First-principles data

| Compound | Case | Theory | Remark | Result |
|---|---|---|---|---|
| O abstraction from N2O* forming N2* and O* on Rh(111) functionalized with 1.9 acac per nm² | 1.57 nm² cell, acac: acetylacetonate | harmonic transition-state theory on optB88-vdW//rev-vdW-DF2 | the same calculation in rev-vdW-DF2 missed its lab check on clean surfaces' barriers | log10 of the forward rate constant in s⁻¹ at 200 °C 12.6; log10 of the forward rate constant in s⁻¹ at 300 °C 12.7; log10 of the forward rate constant in s⁻¹ at 400 °C 12.8; log10 of the reverse reaction rate per site in s⁻¹ at unit coverages and 300 °C -9.9; log10 of the reactive uptake coefficient at 300 °C, excluding site blocking by the layer 0.0 |
| elementary step *Pt(CH3C(O)CHC(CH2)O)(acac) → *Pt(acac) + *CH3C(O)CHC(CH2)O over Pt(111) | acac: acetylacetonate | harmonic transition-state theory on rev-vdW-DF2 | this method missed its lab check on barriers; DFT didn't follow the whole path; the saddle is mainly another motion than the bond's breaking | log10 of the forward rate constant in s⁻¹ at 200 °C 4.0; log10 of the forward rate constant in s⁻¹ at 300 °C 6.0; log10 of the forward rate constant in s⁻¹ at 400 °C 7.4; log10 of the reverse reaction rate per site in s⁻¹ at unit coverages and 300 °C 7.7 |
| reaction Al(CH3CH(CH2)CH3)(Cp)* → Al(Cp)* + CH3CH(CH2)CH3* on Al/Cu-terminated θ-CuAl2(101) | - | harmonic transition-state theory on r²SCAN+rVV10//rev-vdW-DF2 | the same calculation in rev-vdW-DF2 missed its lab check on barriers | log10 of the forward rate constant in s⁻¹ at 200 °C 4.8; log10 of the forward rate constant in s⁻¹ at 300 °C 6.1; log10 of the forward rate constant in s⁻¹ at 400 °C 7.1; log10 of the reverse reaction rate per site in s⁻¹ at unit coverages and 300 °C 4.1 |
| breakdown of OCHC(C)CHO already adsorbed on iridium (100) into CCCHO* and HCO* | - | harmonic transition-state theory on RPBE//rev-vdW-DF2 | - | log10 of the forward rate constant in s⁻¹ at 200 °C 0.0; log10 of the forward rate constant in s⁻¹ at 300 °C 2.2; log10 of the forward rate constant in s⁻¹ at 400 °C 3.7; log10 of the reverse reaction rate per site in s⁻¹ at unit coverages and 300 °C 4.3 |
| SiCl4(ads) → SiCl3(ads) + Cl(ads) on Mo3Si(110) (Si termination, Br precoverage 7.4 nm⁻²) | 1.35 nm² cell | harmonic transition-state theory on rev-vdW-DF2 | this method missed its lab check on clean surfaces' barriers; the saddle has no imaginary mode on a rigid slab; the layer rearranges into a higher form than its reference, and a lower one may exist; a lower path may have been missed; may be too fast, as any rise to the separated fragments isn't counted | log10 of the forward rate constant in s⁻¹ at 200 °C -14.4; log10 of the forward rate constant in s⁻¹ at 300 °C -9.8; log10 of the forward rate constant in s⁻¹ at 400 °C -6.6; log10 of the reactive uptake coefficient at 300 °C, excluding site blocking by the layer -22.9 |
| the reaction Si3H8* → SiH3SiH2SiH2* + H* on Si-terminated CoSi2(111) precovered with 6.3 CH2CHCH2 per nm² | 1.12 nm² cell | harmonic transition-state theory on r²SCAN+rVV10//rev-vdW-DF2 | the same calculation in rev-vdW-DF2 missed its lab check on clean surfaces' barriers; the surface itself rearranges; the barrier may be too high, as the path starts above the reactants' lowest state; the layer rearranges into a higher form than its reference, and a lower one may exist; the search may have missed a lower arrangement of the layer; a lower path may have been missed; only an estimate, as no saddle converged | log10 of the forward rate constant in s⁻¹ at 200 °C -5.2; log10 of the forward rate constant in s⁻¹ at 300 °C -2.4; log10 of the forward rate constant in s⁻¹ at 400 °C -0.4 |
| the reaction RuCl2(CO)3* → RuCl2(CO)2* + CO* on Ru(0001) precovered with 3.9 Cl per nm² | 1.02 nm² cell | harmonic transition-state theory on r²SCAN+rVV10//rev-vdW-DF2 | the same calculation in rev-vdW-DF2 missed its lab check on clean surfaces' barriers; the layer rearranges into a higher form than its reference, and a lower one may exist; the saddle has no imaginary mode on a rigid slab; may be too fast, as any rise to the separated fragments isn't counted | log10 of the forward rate constant in s⁻¹ at 200 °C 11.6; log10 of the forward rate constant in s⁻¹ at 300 °C 11.6; log10 of the forward rate constant in s⁻¹ at 400 °C 11.7 |
| the reaction CH3N(CH3)CH2CH2* → CH3N(CH3)CHCH2* + H* on Al-terminated Ni2Al3(10-11) | - | harmonic transition-state theory on rev-vdW-DF2 | this method missed its lab check on barriers; the barrier may be too low, as DFT didn't follow the whole path | log10 of the forward rate constant in s⁻¹ at 200 °C 1.8; log10 of the forward rate constant in s⁻¹ at 300 °C 4.1; log10 of the forward rate constant in s⁻¹ at 400 °C 5.7; log10 of the reverse reaction rate per site in s⁻¹ at unit coverages and 300 °C 2.2 |
| the reaction AlH2(Me-amd)* → AlH(Me-amd)* + H* on Co(0001) | Me-amd: N,N'-dimethylacetamidinate | harmonic transition-state theory on rev-vdW-DF2 | this method missed its lab check on barriers; the barrier may be too low, as DFT didn't follow the whole path | log10 of the forward rate constant in s⁻¹ at 200 °C 12.4; log10 of the forward rate constant in s⁻¹ at 300 °C 12.7; log10 of the forward rate constant in s⁻¹ at 400 °C 12.8; log10 of the reverse reaction rate per site in s⁻¹ at unit coverages and 300 °C 3.9; log₁₀ of the surface reaction probability per collision from the gas phase at 300 °C 0.0 |
| reaction MoO(PhMe)* → MoO* + PhMe* on Mo(110) | - | harmonic transition-state theory on optB88-vdW//rev-vdW-DF2 | the same calculation in rev-vdW-DF2 missed its lab check on barriers; an adsorbate's ring lies on the surface, and has nearly left its metal; the saddle has no imaginary mode on a rigid slab | log10 of the forward rate constant in s⁻¹ at 200 °C 4.0; log10 of the forward rate constant in s⁻¹ at 300 °C 5.6; log10 of the forward rate constant in s⁻¹ at 400 °C 6.7 |
| elementary step SiHCl3* → SiHCl2* + Cl* on the Si termination of tetragonal WSi2(112) at 6.4 nm⁻² Br precoverage | 1.24 nm² cell | harmonic transition-state theory on rev-vdW-DF2 | this method missed its lab check on clean surfaces' barriers; the surface itself rearranges; the layer has a lower arrangement that the search missed; the barrier may be too high, as the path starts above the reactants' lowest state; the layer rearranges into a higher form than its reference, and a lower one may exist | log10 of the forward rate constant in s⁻¹ at 200 °C -9.5; log10 of the forward rate constant in s⁻¹ at 300 °C -5.8; log10 of the forward rate constant in s⁻¹ at 400 °C -3.2 |
| reaction NH3* + Cl* → NH2* + HCl* on Si/Ti-terminated C54-TiSi2(131) (axes a < b < c) | - | harmonic transition-state theory on rev-vdW-DF2 | this method missed its lab check on barriers; freeing the products takes more than this barrier; a reactant or product has no intact minimum | log10 of the site-normalized forward rate constant in s⁻¹ at unit coverages, 200 °C -10.0; log10 of the site-normalized forward rate constant in s⁻¹ at unit coverages, 300 °C -6.2; log10 of the site-normalized forward rate constant in s⁻¹ at unit coverages, 400 °C -3.5 |
| *AlH(CH3)Cl → *AlH(CH3) + *Cl on NiAl(100) (Al-terminated) | - | harmonic transition-state theory on RPBE//rev-vdW-DF2 | - | log10 of the forward rate constant in s⁻¹ at 200 °C 11.5; log10 of the forward rate constant in s⁻¹ at 300 °C 11.8; log10 of the forward rate constant in s⁻¹ at 400 °C 12.0; log10 of the reverse reaction rate per site in s⁻¹ at unit coverages and 300 °C 8.2; log₁₀ of the surface reaction probability per collision from the gas phase at 300 °C 0.0 |
| the reaction SiH2Cl2* → SiH2Cl* + Cl* on Si-terminated NiSi2(111) precovered with 15.6 Si per nm² | 1.15 nm² cell | harmonic transition-state theory on optB88-vdW//rev-vdW-DF2 | the same calculation in rev-vdW-DF2 missed its lab check on clean surfaces' barriers | log10 of the forward rate constant in s⁻¹ at 200 °C 5.9; log10 of the forward rate constant in s⁻¹ at 300 °C 7.0; log10 of the forward rate constant in s⁻¹ at 400 °C 7.7; log₁₀ of the surface reaction probability per collision from the gas phase at 300 °C -5.6 |
| the reaction HfH(cyclo[CCHCHCHCH])CpCl* → Hf(cyclo[CCHCHCHCH])CpCl* + H* on Hf/N-terminated HfN(100) | - | harmonic transition-state theory on RPBE//rev-vdW-DF2 | - | log10 of the forward rate constant in s⁻¹ at 200 °C 6.4; log10 of the forward rate constant in s⁻¹ at 300 °C 7.6; log10 of the forward rate constant in s⁻¹ at 400 °C 8.5; log10 of the reverse reaction rate per site in s⁻¹ at unit coverages and 300 °C 10.3 |
| the reaction SiHCl3* → SiHCl2* + Cl* on Si-terminated tetragonal MoSi2(112) precovered with 2.4 (CH3)3CN per nm² | 1.65 nm² cell | harmonic transition-state theory on r²SCAN+rVV10//rev-vdW-DF2 | the same calculation in rev-vdW-DF2 missed its lab check on clean surfaces' barriers; the barrier may be too low, as DFT didn't follow the whole path | log10 of the forward rate constant in s⁻¹ at 200 °C -4.6; log10 of the forward rate constant in s⁻¹ at 300 °C -1.8; log10 of the forward rate constant in s⁻¹ at 400 °C 0.2; log10 of the reactive uptake coefficient at 300 °C, excluding site blocking by the layer -14.9 |
| elementary step AlH2(CH3)* → AlH2* + CH3* on RuAl(110) with mixed Al/Ru termination | - | harmonic transition-state theory on rev-vdW-DF2 | this method missed its lab check on barriers; a bond is so stretched that an adsorbate may be little more than its pieces; the barrier may be far too high, as the path may not begin at the reactant's lowest pose; no saddle, as the path falls straight to the products | log10 of the forward rate constant in s⁻¹ at 200 °C -1.3; log10 of the forward rate constant in s⁻¹ at 300 °C 0.9; log10 of the forward rate constant in s⁻¹ at 400 °C 2.5 |
| reaction cyclo[CCHCHCHCH]* → CHCHCHCHC* on Al/Cu-terminated η2-CuAl(001) (axes b < c < a) | - | harmonic transition-state theory on r²SCAN+rVV10//rev-vdW-DF2 | the same calculation in rev-vdW-DF2 missed its lab check on barriers | log10 of the forward rate constant in s⁻¹ at 200 °C -13.3; log10 of the forward rate constant in s⁻¹ at 300 °C -8.8; log10 of the forward rate constant in s⁻¹ at 400 °C -5.6; base-10 logarithm of the reverse reaction rate constant in s⁻¹ at 300 °C -0.3 |
| reaction ScCp2Cl* → ScCpCl* + (Cp)* on Al/Sc-terminated Al3Sc(111) precovered with 6.9 CH3 per nm² | 2.03 nm² cell | harmonic transition-state theory on r²SCAN+rVV10//rev-vdW-DF2 | the same calculation in rev-vdW-DF2 missed its lab check on clean surfaces' barriers; the barrier may be far too high, as the path may not begin at the reactant's lowest pose; DFT didn't follow the whole path; may be too fast, as any rise to the separated fragments isn't counted | log10 of the forward rate constant in s⁻¹ at 200 °C -7.3; log10 of the forward rate constant in s⁻¹ at 300 °C -3.9; log10 of the forward rate constant in s⁻¹ at 400 °C -1.5; log10 of the reactive uptake coefficient at 300 °C, excluding site blocking by the layer -14.9 |
| the reaction NH3* + Br* → NH2* + HBr* on Al-terminated D023-ZrAl3(110) | - | harmonic transition-state theory on optB88-vdW//rev-vdW-DF2 | the same calculation in rev-vdW-DF2 missed its lab check on barriers | log10 of the site-normalized forward rate constant in s⁻¹ at unit coverages, 200 °C -3.3; log10 of the site-normalized forward rate constant in s⁻¹ at unit coverages, 300 °C -0.6; log10 of the site-normalized forward rate constant in s⁻¹ at unit coverages, 400 °C 1.2; log10 of the reverse reaction rate per site in s⁻¹ at unit coverages and 300 °C 7.5 |
| SiFI2(ads) → SiI2(ads) + F(ads) on HfSi(210) (Si termination, b < c < a setting) | - | harmonic transition-state theory on r²SCAN+rVV10//rev-vdW-DF2 | the same calculation in rev-vdW-DF2 missed its lab check on barriers | log10 of the forward rate constant in s⁻¹ at 200 °C 4.6; log10 of the forward rate constant in s⁻¹ at 300 °C 6.0; log10 of the forward rate constant in s⁻¹ at 400 °C 7.0; log10 of the reverse reaction rate per site in s⁻¹ at unit coverages and 300 °C 4.3 |
| the reaction Ti(N(CH3)2)3(Cp)* → Ti(N(CH3)2)2(Cp)* + N(CH3)2* on N/Ti-terminated TiN(100) | - | harmonic transition-state theory on RPBE//rev-vdW-DF2 | the reactant is unbound in this method, so this means little | log10 of the forward rate constant in s⁻¹ at 200 °C 0.7; log10 of the forward rate constant in s⁻¹ at 300 °C 2.8; log10 of the forward rate constant in s⁻¹ at 400 °C 4.3 |
| reaction NiCp(NO)* → Ni(cyclo[CCHCHCHCH])(NO)* + H* on Ni/Si-terminated NiSi(111) precovered with 1.9 (Cp) per nm² | 1.54 nm² cell | harmonic transition-state theory on RPBE//rev-vdW-DF2 | may be too fast, as any rise to the separated fragments isn't counted | log10 of the forward rate constant in s⁻¹ at 200 °C -3.2; log10 of the forward rate constant in s⁻¹ at 300 °C -0.4; log10 of the forward rate constant in s⁻¹ at 400 °C 1.5; log10 of the reactive uptake coefficient at 300 °C, excluding site blocking by the layer -9.1 |